Computed values

K₂SiP₂ (No. 72)
functional: PBEsol
enthalpy of formation: -0.50 eV/atom

GeBi₄Te₇ (No. 164), -2.4% uniaxial strain along [11-20]
functional: GW (G0W0@PBEsol)
calculated direct gap Eg,dir: 0.795 eV
lab value: unstrained GeBi4Te7 (P-3m1): band gap 0.21 eV (electrical resistivity)

Li2MgGeSe2S2 (C2)
functional: HSE06
volume per atom: 22.6 Å³/atom

La₂GaAl₂Ge (No. 187), -0.5% biaxial strain in the (0001) plane
functional: SevenNet-0 (machine-learned potential)
strain energy: 0.435 meV/atom
average in-plane stress (tensile positive): -0.569 GPa